Calculated properties

crystal; symmetry; case; functional; work function [eV]
AcRhSi3(110); #107; -; DFT-PBEsol; 3.86
SrAgAlGe2(112); #119; -; DFT-r2SCAN; 3.97
Ba2ZnHfSnO3(001); #129; -; DFT-r2SCAN; 2.21
Co2GaAl(110); #225; -; DFT-r2SCAN; 4.95
GeTe2; P-3m1; (01-11) surface; r²SCAN+rVV10; 4.91
ScPt2; I41/amd; (118) surface; DFT-r2SCAN; 4.36
Y2Pd; I4/mmm; (001) surface; DFT-r2SCAN; 3.40
Sc2ZrN2; R-3m; (01-15) surface; r²SCAN+rVV10; 3.05